Calculated properties

DD-PBE0 on HSE06 geometries gives carbon replacing oxygen adjacent to tin replacing hafnium in m-HfO2 (charge +1, spin 1/2, on the O site with 3 Hf at a mean 2.08 Å, about C1 symmetry, nucleus: Hf with 7 O at 2.04 to 2.25 Å, 3.07 Å from the atom with the most spin) (remark: this charge is never the stable one) a Voronoi spin population of the atom of 0.007 electrons.
HSE06 predicts that magnesium replacing silicon adjacent to titanium replacing silicon in 4H-SiC [No. 186] (4H polytype, charge 0, spin 1, on the quasi-cubic site of Si and the quasi-cubic site of Si, about C1 symmetry, nucleus: Si with 4 C at 1.85 to 1.88 Å, 1.85 Å from the atom with the most spin) (remark: the ground state is unsure) has a Voronoi spin population of the atom of 0.000 electrons, an atomic s spin population ρs (PAW sphere) of -0.003 electrons, an atomic p spin population ρp (PAW sphere) of -0.006 electrons and an atomic d spin population ρd (PAW sphere) of 0.009 electrons.